Computed values

| Crystal | Case | Method | Remark | Intrinsic E$_c$ from the steepest slope of the path (forward) [MV/cm] | Intrinsic coercive field for backward switching, from the steepest slope of the energy path [MV/cm] |
|---|---|---|---|---|---|
| polar orthorhombic (Pca21) HfO2 with In on 18.8% of the cation sites and compensating vacancies on 4.69% of the O sites | stress-free, one quasi-random Hf26In6O61 cell, uniform polarization reversal with the polar and spacer layers swapping roles | r²SCAN | the same calculation in r2SCAN+rVV10 missed its lab check; real films switch at far lower fields | 7.0 | 4.1 |
| polar orthorhombic (Pca21) ZrO2 with Sn on 3.12% of the cation sites | stress-free, one quasi-random Zr31SnO64 cell, uniform polarization reversal with the polar and spacer layers swapping roles | GGA-PBEsol | the same calculation in r2SCAN+rVV10 missed its lab check; another path to the same state is lower; real films switch at far lower fields | 15.1 | 15.1 |
| wurtzite polymorph of Al$_{0.75}$Sc$_{0.25}$N with 4.17 vacancies per 100 cation sites charge-balanced by 4.17 vacancies per 100 N sites | fully relaxed, one Al$_{34}$Sc$_{12}$N$_{46}$ SQS, uniform switching through the layered hexagonal (P6_3/mmc) structure | r2SCAN+rVV10 | this method missed its lab check; real films switch at far lower fields | 13.2 | 15.3 |
| polar Pca2₁ phase of Hf$_{0.5}$Zr$_{0.5}$O$_2$ with 3.12 cat.% Ca and compensating vacancies on 1.56% of O sites | biaxially strained (+1%) (001) film, single Zr$_{16}$Hf$_{15}$CaO$_{63}$ SQS, coherent polarization reversal through the tetragonal structure | LDA | the same calculation in r2SCAN+rVV10 missed its lab check; the tetragonal structure is no minimum here, so the path may pass by others; real films switch at far lower fields | 10.5 | 9.0 |